First-principles data

Boltzmann equation in r2SCAN predicts that chalcopyrite silver aluminum ditelluride has an off-diagonal share of the lattice thermal conductivity at room temperature from r2SCAN Boltzmann transport of 4.96 %, a lattice thermal conductivity anisotropy ratio κ$_{max}$/κ$_{min}$ at room temperature (BTE, r2SCAN) of 1.05, a lowest principal lattice thermal conductivity at room temperature from the phonon Boltzmann equation with r2SCAN force constants of 1.56 W m⁻¹ K⁻¹, a mean phonon Γ/ω at room temperature (r2SCAN BTE) of 2.55 %, a BTE-calculated mean phonon thermal conductivity κ$_{ph}$ at room temperature using the r²SCAN functional of 1.62 W m⁻¹ K⁻¹ and a direction-averaged κ$_{L}$ (r2SCAN, 300 K, 50 nm grains) of 0.8 W m⁻¹ K⁻¹.
r²SCAN predicts that TaNbReB$_{4}$ (space group Imm2) (remark: the magnetic order is undecided) has a maximum local magnetic moment of 0.14 μ_B, a magnetisation μ$_{0M}$ of 0.03 T, a modulus of the electron spin polarization P(E$_{F}$) of 5 % and a lowest energy among non-FM spin configurations, referenced to FM of 3 meV per magnetic atom.
Experiment gives MgF2 (P42/mnm) a shear modulus of 54.7 GPa and a Young's modulus of 137 GPa. r²SCAN predicts that sellaite (magnesium difluoride) has a rigidity modulus of 55 GPa and an elastic modulus (E) of 141 GPa.
r²SCAN predicts that the (11-22) surface plane of HfZr (space group P-6m2) has a γ$_{surf}$ of 2.03 J/m².
r²SCAN predicts that Mo$_{4}$N$_{3}$ (space group Imm2) has an atomic volume of 10.9 Å3/atom.
PBEsol gives MgVB4 (space group P6/mmm) a density of 3.83 g/cm³, an E$_{hull}$ (compound itself excluded from the hull) of 21 meV/atom and a total DOS at the Fermi energy of 0.47 per eV per atom.
r²SCAN gives ZrTaPt$_{6}$ (space group P6$_{3}$/mmc) a majority-minus-minority spin polarisation of the current of 0.00 %, a minimum plasma frequency over all directions of 2.01 eV, a maximum directional plasma frequency ω$_{p}$,max of 2.77 eV, a bulk resistivity times mean free path, ρ$_{0λ}$ of 28.3 10⁻¹⁶ Ω m², a (ρλ)_min (best transport axis) of 22.7 10⁻¹⁶ Ω m² and a ρ$_{0λ}$ along the worst transport axis of 56.1 10⁻¹⁶ Ω m².
r²SCAN gives V5P3 (space group P63/mcm) a calculated E$_{gap}$ of 0.00 eV.
r²SCAN gives Dy$_{2}$ZrN$_{3}$ (space group P-3m1) (remark: 4f moments left out) a net magnetization of 0.00 μB/atom.
r²SCAN predicts that the (100) surface plane of Li$_{3}$Zn$_{2}$F$_{7}$ (space group Cmc2$_{1}$) has a γ$_{surf}$ of 0.48 J/m².
HSE06 gives MgGa2SnN4 (space group Pmn21) (wavelength: 248) a HSE06 refractive index at 248 nm of 2.53 and a double refraction at 248 nm calculated from HSE06 hybrid-functional bands of 0.050.
r2SCAN's bands fitted to HSE06's (with spin-orbit coupling) gives KAs (space group P2$_{1}$2$_{1}$2$_{1}$) a HSE06 band gap of the underlying bands, including spin–orbit coupling of 1.31 eV.
r²SCAN predicts that the (10-1) surface plane of Nd$_{2}$RhAg (space group P2$_{1}$/m) has an electron work function of 3.15 eV.
r2SCAN+rVV10 predicts that AgCuHgSiS$_{4}$ (space group I-4) has a bulk modulus B$_{0}$ of 74 GPa.
r2SCAN+rVV10 predicts that In$_{3}$Te$_{2}$Se$_{2}$ (space group R-3m) has a bulk modulus B$_{0}$ of 35 GPa.
phonons at Γ and the response to a field (r2SCAN) gives AgHg2AlTe4 (space group I-42m) (temperature: 300, bands: hse06, carriers: electrons, doping: 19) a static dielectric constant ε$_{s}$ (AMSET input) of 17.5 and an effective phonon energy for polar optical scattering of 10 meV.
r²SCAN gives Y$_{3}$GaO$_{6}$ (space group R-3) (non-spin-polarized) a formation energy from the elements of -3.40 eV atom⁻¹.
r²SCAN gives Rb$_{3}$DyNb$_{2}$O$_{8}$ (space group P-3m1) a density of 4.65 g/cm³ and an E$_{hull}$ (compound itself excluded from the hull) of 1 meV/atom.
PBEsol gives HfPdCuIn (space group F-43m) a formation energy from the elements of -0.47 eV atom⁻¹.
HSE06 predicts that Y$_{3}$ScO$_{6}$ (space group R-3) has a calculated E$_{gap}$ of 6.23 eV.
r²SCAN predicts that Sc5Si6 (space group Cmmm) has a λ$_{ep}$⟨(ħω)²⟩ of 228 meV² and an ω$_{log}$ (r2SCAN, with any SOC correction) of 26.3 meV.
r²SCAN predicts that AgNbO3 (space group Pm-3m) has a net magnetization of 0.00 μB/atom.
Boltzmann equation in the hybrid HSE06, with Zr's mass set to 118.7 gives magnesium zirconium trioxide (space group R-3) (temperature: 300, mass of: Zr, mass: 118.7) an average κ$_{L}$ at room temperature (HSE06 BTE, one element's mass modified) of 7.97 W m⁻¹ K⁻¹, a lattice thermal conductivity along the most conductive direction at room temperature from the Boltzmann transport equation (HSE06, atomic mass of one element changed) of 8.00 W m⁻¹ K⁻¹, a lattice thermal conductivity along the least conductive direction at room temperature (BTE, HSE06, atomic mass of one element changed) of 7.93 W m⁻¹ K⁻¹, a ratio of maximum to minimum directional lattice thermal conductivity at room temperature from the Boltzmann transport equation with HSE06 and a modified atomic mass for one element of 1.01, an average isotopically pure lattice thermal conductivity at room temperature (BTE, HSE06, atomic mass of one element changed) of 8.10 W m⁻¹ K⁻¹ and a mean relative phonon linewidth at room temperature (BTE, HSE06, one element's mass changed) of 2.01 %.
r2SCAN, with HSE06's ε∞ predicts that Gd$_{3}$Y$_{13}$O$_{24}$ (space group P1) has a max. k_t² of 0.0 %, a maximum longitudinal piezoelectric voltage coefficient of 1.3 mV m/N, a highest thin-film figure of merit for energy harvesting (e31,f²/ε) of 0.0 GPa and a largest squared coupling factor of the thickness-shear mode of 0.0 %.